DFT results

At the r2SCAN+rVV10 level, monoclinic K$_3$Pr$_2$TbSe$_6$ (space group C2/m, No. 12) shows an electron effective mass along b of 0.47 m0, an electron effective mass along a of 0.47 m0 and a conduction-band effective mass normal to the (001) plane of 0.72 m0.
According to DFT-r2SCAN, monoclinic KBi(CO$_3$)$_2$ (space group C2/c, No. 15) has a m$_n$* at 6° to the bc-plane normal of 1.4 m0, an effective electron mass at 6° to the c direction of 2.1 m0 and an electron effective mass along b of 3.4 m0.
According to r2SCAN+U, orthorhombic FrTiVF$_6$ (space group Imma, No. 74) has an electron effective mass along b of 2.4 m0.
At the r2SCAN+rVV10 level, monoclinic LiOH·H$_2$O (space group C2/m, No. 12) shows an effective electron mass at 5° to the c direction of 0.48 m0, a m$_n$* at 5° to the bc-plane normal of 0.60 m0 and an electron effective mass along b of 0.61 m0.